Calculated properties

Compound & Space group & System & Functional & Remark & Result \\
\hline
RhSb2 & P21/c & - & r2SCAN & - & enthalpy of formation -0.5 eV/atom \\
cubic perovskite SnCaO3 & - & - & r2SCAN & - & enthalpy of formation -2.3 eV/atom \\
wurtzite-derived ZnSiN2 & - & - & strained cells' stresses (r2SCAN) & - & longitudinal elastic modulus (AMSET input) 383 GPa \\
imiterite (HgAg2S2) & - & - & strained cells' levels (r2SCAN, without spin-orbit coupling) & - & deformation potential Ξ of the conduction band 4.5 eV \\
InAlO2 & R-3m & - & Boltzmann equation in r2SCAN+rVV10 & without scattering by electrons; metallic, and in good metals electrons carry most of the heat; the lattice part leaves out scattering by electrons, so may be too high & max-to-min anisotropy ratio of the phonon thermal conductivity at room temperature from r²SCAN BTE calculations 1.75; lattice thermal conductivity along the least conductive direction at room temperature (BTE, r2SCAN) 26.55 W m-1 K-1; mean phonon thermal conductivity κ_ph at room temperature calculated using r2SCAN with van der Waals corrections 39.82 W m-1 K-1 \\
WSc2C2 & C2/c & - & Eliashberg theory (on r2SCAN's linear response, with PBEsol's spin-orbit correction) & - & linear specific heat coefficient γ_el (r2SCAN, incl. any SOC correction) 5.91 mJ/(mol K²); anisotropic Eliashberg T_c (r2SCAN, with any spin-orbit correction) 0.1 K; electron-phonon coupling strength 0.33; superconducting critical temperature T_c from the isotropic Eliashberg equations 0.0 K; r2SCAN λ⟨ω²⟩ with spin-orbit correction where applied 738 meV²; r2SCAN logarithmically averaged phonon energy ħω_log, with the spin-orbit coupling correction if any 34.4 meV \\
alpha-Sn2Pd & - & - & r2SCAN+rVV10 & - & bulk modulus B 98 GPa \\
TiCr2 & Fd-3m & (110) surface, no spin & r2SCAN & - & surface energy per unit area 3.3 J/m² \\
wurtzite-derived Mg2SbN3 & - & temperature: 300 & Boltzmann equation in PET-MAD, on a structure that the potential relaxed and DFT didn't & - & mean LTC at room temperature (phonon Boltzmann equation, machine-learned force field) 42.05 W m-1 K-1; largest principal value of the lattice thermal conductivity tensor at room temperature (machine learning interatomic potential, phonon BTE) 47.22 W m-1 K-1; κ_L along the lowest-κ direction at room temperature (MLIP, BTE) 36.39 W m-1 K-1; anisotropy factor κ_lat(max)/κ_lat(min) at room temperature from the BTE with MLIP force constants 1.30; mean phonon thermal conductivity κ_ph at room temperature for isotopically pure material (Boltzmann transport, machine-learned force field) 43.68 W m-1 K-1; mean relative phonon linewidth at room temperature (BTE, machine-learning potential) 0.47 % \\
ordered Mg0.75Hg0.25S & P-43m & - & HSE06 & - & computed bandgap 3.0 eV \\
In2CuLiTe4 & I-4 & - & r2SCAN & - & enthalpy of formation -0.6 eV/atom \\
HfCaN2 & R-3m & - & r2SCAN+rVV10 & - & bulk modulus B 185 GPa \\
Ac3GeSe2 & Immm & - & r2SCAN & - & computed bandgap 0.0 eV \\
(21-31)-oriented Ga5NiLu3 surface & P-62m & spin-restricted & r2SCAN & - & surface energy per unit area 1.5 J/m² \\
Co4Fe3Ge & R-3m & - & r2SCAN & - & enthalpy of formation -0.2 eV/atom \\
AgErTe2 & P3m1 & - & r2SCAN+rVV10 & - & shear modulus of elasticity 13 GPa; Young's modulus 36 GPa \\
Rh7B3 & P6_3mc & - & r2SCAN & - & r2SCAN resistivity of a square wire of width 8 nm at room temperature, including any spin-orbit correction 116.8 μΩ-cm; Drude relaxation time at room temperature (r2SCAN, with any spin-orbit correction) 7.4 fs; phonon contribution to the resistivity at 77 K from Ziman's formula with the r2SCAN functional and any spin-orbit coupling (SOC) correction 17.96 μΩ-cm; unscreened plasma frequency (r2SCAN, spin-orbit corrected where applicable) 2.45 eV; phonon-limited temperature coefficient of resistivity α (300 K) 0.366 % per K; r2SCAN electrical resistivity anisotropy ratio (max/min, including any SOC correction) 1.07 \\
Mn7SiO12 & I41/acd & - & r2SCAN+U & - & bulk modulus B 183 GPa \\
V2ZrTe4 & C2/m & - & r2SCAN+rVV10 & - & enthalpy of formation -0.8 eV/atom \\
PrGaTe2 & P21/m & - & r2SCAN & - & r2SCAN electronic dielectric constant 14.85 \\
(0001)-oriented Ga3Cu5Sc2 surface & R-3m & - & r2SCAN & - & surface energy per unit area 1.2 J/m² \\
ordered InAs0.5P0.5 & I-42d & temperature: 300, mass of: In, mass: 70.6 & Boltzmann equation in r2SCAN+rVV10, with In's mass set to 70.6 & - & directionally averaged κ_L at room temperature from the r2SCAN phonon BTE with one element's mass altered 23.35 W m-1 K-1; largest principal value of the r2SCAN BTE lattice thermal conductivity tensor at room temperature with the mass of one element artificially altered 23.77 W m-1 K-1; r2SCAN BTE phonon thermal conductivity κ_ph in the direction of poorest heat conduction at room temperature, with one element assigned a different mass 22.50 W m-1 K-1; lattice thermal conductivity anisotropy κ_max/κ_min at room temperature with one element's mass changed (BTE, r2SCAN) 1.06; κ_lat (avg., isotopically pure, 300 K, r2SCAN-BTE, mass of one element modified) 23.37 W m-1 K-1; mean phonon Γ/ω at room temperature (r2SCAN BTE, atomic mass of one species altered) 0.88 % \\
Ca4Sr8Ba & I4/m & - & r2SCAN & - & photon-energy span of the hyperbolic band 0.00 eV; C*_ab 11; color coordinate L* 86; a* 0.00; b* component in CIE L*a*b* color space 11; minimum plasma energy over polarizations 2.13 eV \\
zincblende BiGa & - & - & r2SCAN+rVV10 & - & net magnetic moment μ 0.0 μB per atom \\